Simulation summary

When polar orthorhombic (Pca21) HfO$_{2}$ with Ti on 12.5% of the cation sites ((001) film at -2% biaxial strain, one quasi-random Hf28Ti4O64 cell, uniform polarization reversal with oxygen crossing the cation planes, through Pbcm) is calculated with r²SCAN+rVV10, the average relative displacement of anions and cations on polarization reversal is 0.662 Å and the effective anion charge averaged over the switching path is -1.97 e.
When polar orthorhombic (Pca21) HfO2 with Ba on 6.25% of the cation sites and Ta on 12.5% of the cation sites (stress-free, one quasi-random Hf26Ta4Ba2O64 cell, uniform polarization reversal through the tetragonal structure) is calculated with r²SCAN+rVV10 (remark: the tetragonal structure is no minimum here, so the path may pass by others), the average relative displacement of anions and cations on polarization reversal is 0.590 Å and the effective anion charge averaged over the switching path is -1.91 e.
We ran r²SCAN+rVV10 on Pca2₁ Hf$_{0.5}$Zr$_{0.5}$O$_{2}$ with 3.12% Sr on cation sites, compensated by vacancies on 1.56% of O sites ((111) film at +3% biaxial strain, one quasi-random Zr16Hf15SrO63 cell, uniform polarization reversal with the polar and spacer layers swapping roles) and found that its average relative displacement of anions and cations on polarization reversal is 0.459 Å and its effective anion charge averaged over the switching path is -1.95 e.
When Pca2₁ HfO$_{2}$ with 6.25% Er on cation sites, compensated by vacancies on 1.56% of O sites ((001) film at -2% biaxial strain, one quasi-random Hf30Er2O63 cell, uniform polarization reversal with the polar and spacer layers swapping roles) is calculated with r²SCAN+rVV10, the average relative displacement of anions and cations on polarization reversal is 0.567 Å and the effective anion charge averaged over the switching path is -2.02 e.
When Pca2₁ Hf$_{0.25}$Zr$_{0.75}$O$_{2}$ with 6.25% Ca on cation sites, compensated by vacancies on 3.12% of O sites (stress-free, one quasi-random Zr23Hf7Ca2O62 cell, uniform polarization reversal with oxygen crossing the cation planes, through Pbcm) is calculated with r²SCAN+rVV10, the average relative displacement of anions and cations on polarization reversal is 0.706 Å and the effective anion charge averaged over the switching path is -1.98 e.
We ran r²SCAN+rVV10 on Ca-Hf co-doped wurtzite GaN with 8.33% Ca and 8.33% Hf on the cation sites ((0001) film at +2% biaxial strain, one quasi-random Ga40Ca4Hf4N48 cell, uniform polarization reversal through the layered hexagonal structure) and found that its average relative displacement of anions and cations on polarization reversal is 1.149 Å and its effective anion charge averaged over the switching path is -3.08 e.
When Pca2₁ HfO$_{2}$ with 6.25% La on cation sites, compensated by vacancies on 1.56% of O sites ((111) film at +3% biaxial strain, one quasi-random Hf30La2O63 cell, uniform polarization reversal with oxygen crossing the cation planes, through Pbcm) is calculated with r²SCAN+rVV10, the average relative displacement of anions and cations on polarization reversal is 0.798 Å and the effective anion charge averaged over the switching path is -2.05 e.
We ran r²SCAN+rVV10 on polar orthorhombic (Pca21) ZrO$_{2}$ with Ti on 12.5% of the cation sites ((001) film at 0% biaxial strain, one quasi-random Zr28Ti4O64 cell, uniform polarization reversal with oxygen crossing the cation planes, through Pbcm) and found that its average relative displacement of anions and cations on polarization reversal is 0.732 Å and its effective anion charge averaged over the switching path is -2.03 e.
We ran r²SCAN+rVV10 on polar orthorhombic (Pca21) ZrO$_{2}$ with Al on 6.25% of the cation sites and compensating vacancies on 1.56% of the O sites, with the dopants filling adjacent cation planes in turn, normal to the polar phase's b axis (stress-free, Zr30Al2O63 cell, uniform polarization reversal with oxygen crossing the cation planes, through Pbcm) and found that its average relative displacement of anions and cations on polarization reversal is 0.802 Å and its effective anion charge averaged over the switching path is -2.00 e.